Calculated properties

GeNV<sub>3</sub> (Cmcm, No. 63) (+3.6% biaxial strain parallel to (001), zero out-of-plane strain) was studied in PBEsol, where its calculated band gap E<sub>g</sub> equals 0.00 eV. Within r²SCAN, BaSb<sub>3</sub> (P2<sub>1</sub>/c, No. 14) is found to have a volume per atom of 37.4 A^3/atom. Within HSE06, Al<sub>6</sub>Co<sub>3</sub>Ni (Amm2, No. 38) is found to have a net magnetization of 0.31 μB per atom. Within EAM (force field), Ag9Au (P4/m) is found to have a bulk modulus K of 104 GPa.